Simulation summary

When CaFe3O4 (Pm-3m) is calculated with rSCAN (remark: doubtful: the run may have ended in a false, metastable or unconverged electronic or spin state), the DOS within ~0.4 eV of E_F is 0.617 states/eV per atom and the spin polarization around the Fermi energy is -99.92 %.
When the (110) surface of MnP-type PtGe (Pnma) (7.8 Å film) is calculated with r²SCAN, the WF is 4.81 eV.